Calculated properties

PBEsol ΔSCF on r2SCAN geometries gives a pair made of an interstitial H atom and a substitutional O impurity at the P site in zincblende gallium monophosphide in F-43m (charge 0, atom: P with 4 Ga at 2.33 to 2.35 Å, 3.1 Å from the defect) (remark: such values missed their lab check, which had only other elements; one k-point can split like atoms by about 0.3 eV) a P 2p core-electron binding energy shift (ΔCEBE) relative to the pristine lattice of -0.12 eV.